Computed values

With LDA, we obtain for neutral antisite Ga on the P sublattice ($\mathrm{Ga_{P}}$) (next to 1 Ga and 3 In) in In$_4$Ga$_2$P$_3$Sb$_3$ (C2, No. 5) (24-site supercell) a calculated gap between filled and empty levels of 0.000 eV.

Calculations on the (001) surface of Hf2CuSi4 (Cmcm) (9.1 Å film) with PBEsol yield a work function of 4.5 eV.

With PBEsol, we obtain for the (110) surface of MgPdAuZn (F-43m) (11.1 Å film) a calculated band gap of 0.0 eV.

With r2SCAN+rVV10, we obtain for the Ga$_2$GeTe (110) surface (I$\bar{4}$2d, No. 122) (t$_{film}$ = 12.6 Å) an electron affinity of 4.0 eV.

Calculations on BaSrIrO$_4$ (Cmcm, No. 63) with r2SCAN yield a mean distance from Sr to its 9 nearest neighbours of 2.744 Å.

With r2SCAN+SOC, we obtain for a substitutional Cu impurity at the Ta site ($\mathrm{Cu_{Ta}}$) (site 2 of 2) in TaIr (Pmma, No. 51) (site fraction 1/12) a density of states within about 0.4 eV of the Fermi level of 0.686 states/eV per atom.

With HSE06, we obtain for the Fe$_2$Pt$_2$Pd$_5$ (001) surface (C2/m, No. 12) (t$_{film}$ = 7.8 Å) a net moment of 1.1 μB per atom.

With PBEsol, we obtain for a substitutional Li impurity at the vanadium site ($\mathrm{Li_{V}}$) in A15 V$_3$Pd (site fraction 1/24) a substitution energy of 0.8 eV.

Calculations on a substitutional Pd dopant ($\mathrm{Pd_{Ge}}$) (site 2 of 2) in 4H-Ge (P6$_3$/mmc, No. 194) (site fraction 1/32) with r2SCAN yield a lattice constant a of 4.014 Å, a lattice constant c of 13.07 Å, a mean distance from the doped site to its 4 nearest neighbours of 2.418 Å and a change in volume per atom of 0.048 %.

With HSE06, we obtain for TiMo$_2$GaC$_2$ (P6$_3$/mmc, No. 194) a density of states within about 0.4 eV of the Fermi level of 0.329 states/eV per atom.

With PBEsol, we obtain for a substitutional As impurity at the Ge site ($\mathrm{As_{Ge}}$) in BaNi$_2$Ge (P6$_3$/mmc, No. 194) (site fraction 1/8) a substitution energy of -0.3 eV.

Calculations on the IrPt$_3$Sb$_8$ (0001) surface (R$\bar{3}$, No. 148) (t$_{film}$ = 3.7 Å) with r2SCAN yield a work function of 4.6 eV.